When a (10-10)-oriented Mg₂Ga surface in No. 155 (thickness t = 9.2 Å) is calculated with HSE12, the density of states within about 0.2 eV of the Fermi level is 0.317 states/eV per atom.

When Cs₂SnCl₄Br₂ in No. 139 is calculated with r2SCAN, the computed widest gap near the Fermi level is 2.640 eV and the computed gap between filled and empty levels is 2.526 eV.

We ran LAK on Nb-site Ti (8-fold site) in NaNb₃O₈ in No. 72 (1 out of 6) (remark: doubtful: it includes the strain energy of another functional's geometry) and found that its substitution energy is 1.65 eV.

When neutral antisite Mo on the Rh sublattice in Mo₂IrRh in No. 25 (32-atom supercell, referenced to the pure elements) is calculated with HSE06 (remark: doubtful: it includes the strain energy of another functional's geometry), the defect formation energy is 1.78 eV.

We ran PET-OMat-S (machine-learned potential) on Nb substituting for Ti in TiTaSn4 in I4/mcm (1 in 4) and found that its substitution energy is 0.56 eV.

When HfCoAl in No. 189 is calculated with r2SCAN, the density of states within about 0.2 eV of the Fermi level is 0.693 states/eV per atom.

We ran PET-OMat-S (machine-learned potential) on the (10-10) surface of Ba2Pd6CuP in R-3m (7.8 Å film) and found that its surface energy is 0.70 J/m2.

When Pt-site Cu (next to 2 Ga, 8 Pt and 2 Y) in YPt₆Ga in No. 123 (1 out of 24) is calculated with HSE06, the density of states within about 0.4 eV of the Fermi level is 0.403 states/eV per atom.

We ran HSE06 on a neutral Si vacancy (site 4 of 5) in SnSi₅CGe₅ in No. 8 (supercell size: 36 atoms) and found that its density of states within about 0.4 eV of the Fermi level is 0.155 states/eV per atom.

We ran r2SCAN on the (110) surface of Sr2SiO4 in P21/m (7.7 Å film) and found that its surface energy is 1.16 J/m2.

When a neutral H interstitial in Nb2MoGa2 in P4/mbm (30-atom cell) is calculated with HSE12, the density of states within about 0.4 eV of the Fermi level is 0.300 states/eV per atom.

When Ni₉AgAu₂C₃ in No. 164 is calculated with r2SCAN, the density of states within about 0.4 eV of the Fermi level is 0.810 states/eV per atom, the spin polarisation near the Fermi level is -14.26 % and the largest spin moment on one atom is 0.296 μB.

We ran PBEsol on a (10-10)-oriented wurtzite LiBr surface (thickness t = 10.7 Å) and found that its surface energy is 0.19 J/m2.

We ran MACE-MPA-0 (machine-learned potential) on Mn2Se3 in R-3 and found that its volume is 20.9 Å³/atom.

When a (100)-oriented TiIn₃ surface in No. 139 (thickness t = 4.2 Å) is calculated with r²SCAN+SOC, the work function is 4.02 eV.

When Cs₂Rb₂OBr₂ in No. 139 is calculated with r2SCAN, the volume is 39.2 Å³/atom.